compound; space group; method; remark; result
RbRhTe2; R-3m, no. 166; GGA-PBEsol; -; "elastic stiffness coefficient c13 27.20 GPa; elastic stiffness coefficient c33 53.21 GPa; elastic stiffness coefficient c44 21.90 GPa; polycrystalline Poisson's ratio ν (Hill average) 0.275; isotropic aggregate V_P 3.457 km s⁻¹; S-wave velocity of the polycrystalline material 1.925 km s⁻¹"
CF2Sc2; P-3m1, no. 164; HSE06+D3(BJ); -; CBM effective mass 0.59 m0
CaGe3Rh; I4mm, no. 107; r²SCAN; -; "lattice parameter along the a axis 4.382 Å; unit-cell parameter c 10.05 Å; density 6.209 g cm⁻³; mean NN distance 2.570 Å"
GeHfO4; C2221, no. 20; vdW-DF-cx; doubtful: it includes the strain energy of another functional's geometry; formation energy per atom -2.41 eV/atom